Formula	Symmetry	System	Theory	Remark	Result
RbLaTi2S6	P4/mmm	-	DFT-PBE	-	mean density of states in a window of roughly ±0.2 eV centred on E_F 0.199 states/eV per atom
L21 Fe2SnTi	-	-0.5% biaxial strain in the (001) plane	PW91	doubtful	mean density of states in a window of roughly ±0.2 eV centred on E_F 0.112 states/eV per atom
Ta	Fm-3m	-	DFT-PBEsol	-	mean density of states in a window of roughly ±0.2 eV centred on E_F 1.199 states/eV per atom; ⟨v_F⟩ 5.731 10⁵ m/s
MoNb2W2	Cm	-1.5% biaxial strain in the (001) plane	DFT (r2SCAN)	-	mean density of states in a window of roughly ±0.2 eV centred on E_F 0.492 states/eV per atom; E(ε) − E(0) 7.263 meV atom⁻¹; mean in-plane stress σ_∥ (positive = tensile) -4.502 GPa
GeMgSb2	R3m	-	DFT (LDA)	-	mean density of states in a window of roughly ±0.2 eV centred on E_F 0.364 states/eV per atom; ⟨v_F⟩ 3.944 10⁵ m/s
Cd2Ta3	P4/mbm	-	DFT-PBEsol	-	mean density of states in a window of roughly ±0.2 eV centred on E_F 0.798 states/eV per atom
AgLi2	P6/mmm	-	DFT (r2SCAN)	-	mean density of states in a window of roughly ±0.2 eV centred on E_F 0.318 states/eV per atom; ⟨v_F⟩ 8.660 10⁵ m/s
MoN2W	P-3m1	at 16 GPa	DFT (r2SCAN)	-	mean density of states in a window of roughly ±0.2 eV centred on E_F 0.404 states/eV per atom; ⟨v_F⟩ 7.955 10⁵ m/s
NbO6Pb2Zr	P4/mmm	-	DFT-PBEsol	-	mean density of states in a window of roughly ±0.2 eV centred on E_F 0.324 states/eV per atom
L12 Ag3In	-	at 10 GPa	DFT (LDA)	doubtful	mean density of states in a window of roughly ±0.2 eV centred on E_F 0.271 states/eV per atom
C2GePb2	R3m	-	DFT-PBEsol	-	mean density of states in a window of roughly ±0.2 eV centred on E_F 0.199 states/eV per atom
BeFeNi2	P4/mmm	+2.25% biaxial strain in the (001) plane	DFT-PBE	-	mean density of states in a window of roughly ±0.2 eV centred on E_F 0.572 states/eV per atom; degree of spin polarisation around E_F -25.97 %; maximum local spin moment 2.682 μ_B; E(ε) − E(0) 6.570 meV atom⁻¹; mean in-plane stress σ_∥ (positive = tensile) 4.341 GPa
NbO6Sr2Ti	P4/mmm	-	DFT (LDA)	-	mean density of states in a window of roughly ±0.2 eV centred on E_F 0.199 states/eV per atom; G_Hill 109.5 GPa; VRH Young's modulus 277.8 GPa; elastic modulus C11 338.4 GPa; elastic modulus C12 158.5 GPa; elastic modulus C13 103.4 GPa
NaNiTe2	C2/c	-	LAK	-	mean density of states in a window of roughly ±0.2 eV centred on E_F 0.340 states/eV per atom; degree of spin polarisation around E_F -25.82 %; maximum local spin moment 0.597 μ_B
CuO	P42/mmc	-	DFT-PBE	-	mean density of states in a window of roughly ±0.2 eV centred on E_F 0.565 states/eV per atom; ⟨v_F⟩ 2.916 10⁵ m/s
Fe2Ni3Ru3	Pmmm	on the lattice of Fe2Co3Ni3	DFT-PBEsol	-	mean density of states in a window of roughly ±0.2 eV centred on E_F 1.154 states/eV per atom; degree of spin polarisation around E_F -2.35 %; maximum local spin moment 1.966 μ_B